Calculated properties

Zn substituting for Al at the Σ5 (310)[001] symmetric tilt grain boundary in θ-CuAl2, solute coverage 2.2 atoms/nm²
functional: PBEsol + Landauer transport
remark: the same calculation in r2SCAN missed its lab check on pure metals' clean boundaries; may include another fault beside the boundary; may not be converged
specific resistance added to the clean boundary's: 0.013 fΩ m²
specific resistance: 0.460 fΩ m²
mean electron reflection probability: 30.6 %
Landauer conductance per area: 0.6639 ×10¹⁵ S/m²